compound & space group & case & theory & remark & result \\
\hline
Al1 N1 & - & Ge incorporated on the N sublattice, charge 0, spin 1/2, about C1 symmetry, nucleus: Al with 4 N at 1.87 to 1.90 Å, 4.83 Å from the atom with the most spin & HSE & - & net spin within the atom's Voronoi cell 0.006 electrons; s-orbital spin population in the atom's PAW sphere 0.001 electrons; integrated p spin density inside the atomic PAW sphere 0.003 electrons; d-projected spin magnetization within the atom's PAW sphere 0.002 electrons \\
Si & - & Cr on a lattice site, charge 0, spin 1, about Td symmetry, nucleus: Cr with 4 Si at 2.44 to 2.45 Å, part of the defect and with the most spin & HSE & may be spin-contaminated & net spin within the atom's Voronoi cell 3.407 electrons; s-orbital spin population in the atom's PAW sphere 0.045 electrons; integrated p spin density inside the atomic PAW sphere -0.047 electrons; d-projected spin magnetization within the atom's PAW sphere 3.275 electrons \\
baddeleyite-type HfO$_{2}$ & - & Cu incorporated on the Hf sublattice, charge -1, spin 1, about C1 symmetry, nucleus: Hf with 7 O at 2.03 to 2.26 Å, 3.79 Å from the atom with the most spin & r²SCAN on HSE06 geometries & the ground state is unsure & net spin within the atom's Voronoi cell 0.007 electrons \\
bixbyite In2O3 & Ia-3 & Ti on In's site next to interstitial O, charge 0, spin 1/2, on the In site with 6 O at a mean 2.19 Å, about C1 symmetry, nucleus: Ti with 7 O at 1.85 to 2.23 Å, part of the defect, 1.85 Å from the atom with the most spin & HSE & this charge is never the stable one & net spin within the atom's Voronoi cell -0.046 electrons; s-orbital spin population in the atom's PAW sphere -0.002 electrons; integrated p spin density inside the atomic PAW sphere -0.003 electrons; d-projected spin magnetization within the atom's PAW sphere -0.046 electrons \\
β-Si$_{3}$N$_{4}$ & - & Hf incorporated on the Si sublattice, charge -1, spin 1/2, about Cs symmetry, nucleus: Si with 4 N at 1.67 to 1.77 Å, 2.95 Å from the atom with the most spin & DD-PBE0 on HSE06 geometries & - & net spin within the atom's Voronoi cell 0.011 electrons \\
4H-SiC & - & Fe incorporated on the Si sublattice, 4H polytype, charge -2, spin 2, on the hexagonal site of Si, about Cs symmetry, nucleus: Si with 4 C at 1.82 to 1.91 Å, 3.07 Å from the atom with the most spin, mean of 2 alike, the lower in isotropic coupling's size of 2 such & DD-PBE0 on HSE06 geometries & sensitive to the k-mesh & net spin within the atom's Voronoi cell 0.017 electrons \\
α-quartz SiO2 & P3221 & Mg on Si's site next to a vacancy of O, charge +1, spin 1/2, about C1 symmetry, nucleus: Si with 4 O at 1.59 to 1.67 Å, 1.67 Å from the atom with the most spin & PBEsol on HSE06 geometries & HSE06, which gave the structure, may spread the hole too far & net spin within the atom's Voronoi cell -0.007 electrons \\
zinc-blende SiGe & - & H–C defect pair (H$_\text{i}$–C$_\text{Si}$), an ordered alloy, charge 0, spin 1/2, about C3v symmetry, nucleus: Si with 4 Ge at 2.35 to 2.40 Å, 2.35 Å from the atom with the most spin, mean of 3 alike & PBEsol on HSE06 geometries & - & net spin within the atom's Voronoi cell 0.024 electrons \\